First-principles data

Formula & Case & Functional & Remark & Shortest bond length W-W [Å] & Longest bond length W-W [Å] & Bond length W-O (to the adsorbate) [Å] \\
\hline
bare W(110) surface & surface W atom (bonded to 10 W, and to O of the adsorbate; level with the adsorbate-free surface's top heavy atom; one of 2 alike) beside the adsorbed product of the step H2O → OH* + H* (H2O dissociates at a bond to H), surface concentration Γ = 0.88 nm⁻² & r2SCAN+rVV10 & the product may have lower forms & 2.66 & 3.17 & 2.12 \\